Q: What does PBEsol give for the (0 0 1) facet of CeGaO₃ (space group Pnma, no. 62) (8.1 Å slab)?
A: The workfunction is 3.38 eV.

Task: estimate the r²SCAN result for the (0 0 1) facet of FeCo₂Al₈ (space group Immm, no. 71) (5.3 Å slab) (remark: not the ground state; doubtful).
Answer: workfunction 4.55 eV

Task: estimate the HSE06 result for the (1 1 0) facet of ordered Mg₀.₅Zn₀.₅Sc (space group P4/mmm, no. 123) (4.7 Å slab).
Answer: workfunction 3.51 eV

Task: estimate the r²SCAN result for the (110) surface of GdPd2In (space group Fm-3m) (7.1 Å film).
Answer: workfunction 3.50 eV